Calculated properties

Si(111), with one H on each top Si atom, reaction Si-H* + BCl3 → Si-BCl2* + HCl (ligand exchange on a hydrogen-ended surface), 1.15 nm² cell
functional: transition-state theory on HSE06-D3(BJ)//r²SCAN+rVV10 with a ωB97M-V cluster correction
remark: not checked against measurements
log10 of the number of barrier crossings per second per free site from the gas at 1 Torr and 100 °C: -19.3
log10 of the number of barrier crossings per second per free site from the gas at 1 Torr and 200 °C: -14.8
log10 of the number of barrier crossings per second per free site from the gas at 1 Torr and 300 °C: -11.8
log10 of the number of barrier crossings per second per free site from the gas at 1 Torr and 400 °C: -9.7
log10 of the first-order rate constant in s⁻¹ for barrier crossing from the adsorbed state at 100 °C: -12.3
log10 of the first-order rate constant in s⁻¹ for barrier crossing from the adsorbed state at 200 °C: -7.1

α-quartz SiO2(0001) with 9.7 geminal silanols per nm², etch step (*O)2SiF2 + Cl2(g) → (*O)SiClF2 + *OCl (Cl2 breaking the Si-O back bond), 1.44 nm² cell
functional: transition-state theory on HSE06-D3(BJ)//r²SCAN+rVV10 with a ωB97M-V cluster correction
remark: r2SCAN+rVV10 missed its lab check on barriers; a lower path may exist
decadic logarithm of the barrier-crossing frequency per vacant site in s⁻¹ from the gas at 1 Torr and 25 °C: -50.3
decadic logarithm of the barrier-crossing frequency per vacant site in s⁻¹ from the gas at 1 Torr and 250 °C: -28.0
decadic logarithm of the barrier-crossing frequency per vacant site in s⁻¹ from the gas at 1 Torr and 600 °C: -15.9
base-10 logarithm of the first-order rate constant in s⁻¹ for reaction of the adsorbed reactant at 25 °C: -45.5
base-10 logarithm of the first-order rate constant in s⁻¹ for reaction of the adsorbed reactant at 250 °C: -21.1
base-10 logarithm of the first-order rate constant in s⁻¹ for reaction of the adsorbed reactant at 600 °C: -8.2

hydrogen-terminated Si(001)-2×1 surface, reaction BCl3(g) + H* → BCl2* + HCl(g) (exchange with a surface group; the two bonds swap partners) at a surface Ge atom next to Ge, 2.36 nm² cell
functional: transition-state theory on r²SCAN+rVV10
remark: not checked against measurements
log10 of the number of barrier crossings per second per free site from the gas at 1 Torr, 400 °C: -6.3
log10 of the number of barrier crossings per second per free site from the gas at 1 Torr, 600 °C: -4.3
log10 of the number of barrier crossings per second per free site from the gas at 1 Torr, 800 °C: -2.9
log10 of the number of barrier crossings per second per free site from the gas at 1 Torr, 1000 °C: -2.0
log₁₀ of the first-order rate constant for reaction from the adsorbed state, in s⁻¹, at 400 °C: 2.5
log₁₀ of the first-order rate constant for reaction from the adsorbed state, in s⁻¹, at 600 °C: 4.8